Calculated properties

Task: estimate the WC result for monoclinic Mg2Cd2STe3 (Cm).
Answer: harmonic average of the effective mass of holes over crystal directions 0.332 m₀, G_VRH 12.61 GPa, Young's modulus (Voigt–Reuss–Hill average) 34.60 GPa, polycrystalline Poisson's ratio ν (Hill average) 0.372 and polycrystalline longitudinal sound velocity 3.658 km s⁻¹

Q: What does r2SCAN meta-GGA give for Rb2Na2ThO4 (C2/m) (remark: doubtful)?
A: The harmonic average of the effective mass of holes over crystal directions is 4.780 m₀.

Q: What does AM05 give for Ca2HfSnO6 (C2/m) (remark: doubtful)?
A: The harmonic average of the effective mass of holes over crystal directions is 2.507 m₀.

Task: estimate the TASK result for cubic TiAuIn (F-43m).
Answer: harmonic average of the effective mass of holes over crystal directions 0.513 m₀

Task: estimate the optB88-vdW result for Pb2TeI2 (R-3m).
Answer: harmonic average of the effective mass of holes over crystal directions 0.458 m₀, G_VRH 9.71 GPa, Young's modulus (Voigt–Reuss–Hill average) 24.86 GPa, C11 37.41 GPa and C12 11.22 GPa

Task: estimate the DFT (PBEsol) result for monoclinic KRbAl2Te4 (P2/m).
Answer: harmonic average of the effective mass of holes over crystal directions 0.916 m₀

Task: estimate the r2SCAN meta-GGA result for tetragonal Ta2Nb2Co4SiGe3 (I-42m).
Answer: harmonic average of the effective mass of holes over crystal directions 1.130 m₀, highest zone-center phonon frequency of the computed cell 356.0 1/cm and TaNbCo2Si2–TaNbCo2Ge2 mixing energy (P-4m2 endmembers as reference) -1.890 meV per atom

Task: estimate the DFT (PBEsol) result for monoclinic Na2Sc2S3Te (C2) (remark: doubtful).
Answer: harmonic average of the effective mass of holes over crystal directions 1.584 m₀